First-principles data

1. 4H-SiC, Si–N defect pair (Si_{C}–N_{C}), 4H polytype, charge 0, spin 1/2, on the hexagonal site of C and the quasi-cubic site of C, about Cs symmetry, nucleus: Si with 4 Si at 2.15 to 2.19 Å, part of the defect, 2.17 Å from the atom with the most spin: r²SCAN on HSE06 geometries (remark: this charge is never the stable one; rough, as it's sensitive to the k-mesh; the isotropic part lacks core polarization) isotropic ²⁹Si hyperfine coupling a -25.3 MHz, axial ²⁹Si hyperfine coupling b (A∥ = a + 2b) -1.48 MHz
2. Si, Zn–Pt defect pair (Zn_{Si}–Pt_{Si}), charge -1, spin 1/2, about Cs symmetry, nucleus: Si with 4 Si at 2.35 to 2.36 Å, 5.9 Å from the atom with the most spin, mean of 2 alike: HSE06 (remark: sensitive to the k-mesh; the isotropic part lacks core polarization) isotropic ²⁹Si hyperfine coupling a -24.3 MHz, axial ²⁹Si hyperfine coupling b (A∥ = a + 2b) -3.51 MHz